Bi2ClHoO4 in P4/mmm, tetragonal by PBEsol -> computed largest spacing between adjacent energy levels near the Fermi level 0.281 eV, computed energy separation between the highest filled and lowest empty states 0.281 eV